Computed values

Compound & Space group & Theory & Result \\
\hline
LaZr3 & P4/mmm & r2SCAN & PDOS(E$_F$) of lanthanum 5d orbitals per eV per atom of La 1.18; PDOS(E$_F$) of lanthanum 4f orbitals per eV per atom of La 0.19; PDOS(E$_F$) of zirconium 4d orbitals per eV per atom of Zr 1.06 \\
orthorhombic CaSc$_4$Sb$_5$ & Immm & r2SCAN+rVV10 & PDOS(E$_F$) of calcium 3d orbitals per eV per atom of Ca 0.12; PDOS(E$_F$) of scandium 3d orbitals per eV per atom of Sc 0.17; PDOS(E$_F$) of antimony 5s orbitals per eV per atom of Sb 0.003; PDOS(E$_F$) of antimony 5p orbitals per eV per atom of Sb 0.27 \\
YMg2Al & F-43m & r2SCAN & PDOS(E$_F$) of yttrium 4d orbitals per eV per atom of Y 0.51; PDOS(E$_F$) of aluminum 3p orbitals per eV per atom of Al 0.13 \\
monoclinic Mg$_4$Pd$_3$Au$_2$ & C2/m & r2SCAN & PDOS(E$_F$) of palladium 4d orbitals per eV per atom of Pd 0.17; PDOS(E$_F$) of gold 5d orbitals per eV per atom of Au 0.047 \\
BaScCo4P4 & P4/mmm & r2SCAN & PDOS(E$_F$) of barium 5d orbitals per eV per atom of Ba 0.27; PDOS(E$_F$) of scandium 3d orbitals per eV per atom of Sc 0.52; PDOS(E$_F$) of cobalt 3d orbitals per eV per atom of Co 0.59; PDOS(E$_F$) of phosphorus 3p orbitals per eV per atom of P 0.22 \\
orthorhombic LaPd$_5$ & Cmmm & r2SCAN & PDOS(E$_F$) of lanthanum 5d orbitals per eV per atom of La 0.21; PDOS(E$_F$) of lanthanum 4f orbitals per eV per atom of La 0.016; PDOS(E$_F$) of palladium 4d orbitals per eV per atom of Pd 0.29 \\
orthorhombic SrPdAg & Cmcm & r2SCAN & PDOS(E$_F$) of strontium 4d orbitals per eV per atom of Sr 0.37; PDOS(E$_F$) of palladium 4d orbitals per eV per atom of Pd 0.11; PDOS(E$_F$) of silver 4d orbitals per eV per atom of Ag 0.047 \\
monoclinic PdAsSe$_3$ & P2$_1$/m & r2SCAN+rVV10 & PDOS(E$_F$) of palladium 4d orbitals per eV per atom of Pd 0.95; PDOS(E$_F$) of arsenic 4s orbitals per eV per atom of As 0.11; PDOS(E$_F$) of arsenic 4p orbitals per eV per atom of As 0.30; PDOS(E$_F$) of selenium 4p orbitals per eV per atom of Se 0.71 \\
hexagonal LaFe$_6$Si$_6$ & P6/mmm & r2SCAN & PDOS(E$_F$) of lanthanum 5d orbitals per eV per atom of La 0.52; PDOS(E$_F$) of lanthanum 4f orbitals per eV per atom of La 0.049; PDOS(E$_F$) of iron 3d orbitals per eV per atom of Fe 0.49; PDOS(E$_F$) of silicon 3p orbitals per eV per atom of Si 0.14 \\
cubic ScZrFeCu & F$\bar{4}$3m & r2SCAN & PDOS(E$_F$) of scandium 3d orbitals per eV per atom of Sc 0.72; PDOS(E$_F$) of zirconium 4d orbitals per eV per atom of Zr 0.94; PDOS(E$_F$) of iron 3d orbitals per eV per atom of Fe 0.90; PDOS(E$_F$) of copper 3d orbitals per eV per atom of Cu 0.20 \\
tetragonal PtIn$_4$Ga & I4$_1$/amd & r2SCAN & PDOS(E$_F$) of platinum 5d orbitals per eV per atom of Pt 0.18; PDOS(E$_F$) of indium 5s orbitals per eV per atom of In 0.11; PDOS(E$_F$) of indium 5p orbitals per eV per atom of In 0.24; PDOS(E$_F$) of gallium 4s orbitals per eV per atom of Ga 0.044; PDOS(E$_F$) of gallium 4p orbitals per eV per atom of Ga 0.29 \\
monoclinic TiSbTe$_4$ & C2/m & r2SCAN+rVV10 & PDOS(E$_F$) of titanium 3d orbitals per eV per atom of Ti 0.62; PDOS(E$_F$) of antimony 5s orbitals per eV per atom of Sb 0.18; PDOS(E$_F$) of antimony 5p orbitals per eV per atom of Sb 0.11; PDOS(E$_F$) of tellurium 5s orbitals per eV per atom of Te 0.007; PDOS(E$_F$) of tellurium 5p orbitals per eV per atom of Te 0.53 \\
orthorhombic ordered La$_2$In$_{0.75}$Ga$_{0.25}$ & Cmc2$_1$ & r2SCAN & PDOS(E$_F$) of lanthanum 5d orbitals per eV per atom of La 1.09; PDOS(E$_F$) of lanthanum 4f orbitals per eV per atom of La 0.12; PDOS(E$_F$) of indium 5s orbitals per eV per atom of In 0.036; PDOS(E$_F$) of indium 5p orbitals per eV per atom of In 0.34; PDOS(E$_F$) of gallium 4s orbitals per eV per atom of Ga 0.035; PDOS(E$_F$) of gallium 4p orbitals per eV per atom of Ga 0.32 \\
tetragonal CoIr$_3$ & I4/mmm & r2SCAN & PDOS(E$_F$) of cobalt 3d orbitals per eV per atom of Co 0.91; PDOS(E$_F$) of iridium 5d orbitals per eV per atom of Ir 0.59 \\
cubic La$_4$CrGa$_{12}$ & Im$\bar{3}$m & r2SCAN & PDOS(E$_F$) of lanthanum 5d orbitals per eV per atom of La 0.45; PDOS(E$_F$) of lanthanum 4f orbitals per eV per atom of La 0.11; PDOS(E$_F$) of chromium 3d orbitals per eV per atom of Cr 0.33; PDOS(E$_F$) of gallium 4s orbitals per eV per atom of Ga 0.059; PDOS(E$_F$) of gallium 4p orbitals per eV per atom of Ga 0.27 \\
CaY3Mg8 & P3m1 & r2SCAN & PDOS(E$_F$) of calcium 3d orbitals per eV per atom of Ca 0.66; PDOS(E$_F$) of yttrium 4d orbitals per eV per atom of Y 1.65 \\